CCHCHCC adsorbed on the Ir(211) surface precovered with 3.7 × 10^14 O atoms/cm², slab area 1.09 × 10⁻¹⁴ cm² per cell by rev-vdW-DF2 → Bader charge on the adsorbate (net) -0.62 e, Δφ on adsorption -0.65 eV, highest harmonic vibrational frequency of the adsorbate 3089 cm^-1
HCOOH on Mo(110) in the presence of preadsorbed acac (2.3 ligands/nm²), 1.75 nm² cell, acac: acetylacetonate by rev-vdW-DF2 (remark: the layer has a lower arrangement that the search missed) → Bader charge on the adsorbate (net) -0.91 e, Δφ on adsorption -0.02 eV, highest harmonic vibrational frequency of the adsorbate 3471 cm^-1